According to DD-r²SCAN, the (S<sub>O</sub>–S<sub>O</sub>) defect complex in monoclinic HfO<sub>2</sub> (most stable configuration of each charge state) (remark: the supercell may bias an open shell's anisotropy; not checked against measurements) has a change in formation energy per unit tensile biaxial strain in the (001) plane for charge state -1 with the Fermi level at the valence band maximum of -548 meV/% and a rate of change of formation energy with axial tensile strain, stress applied along [100] only, charge -1, electron chemical potential at the valence band maximum of -118 meV/%.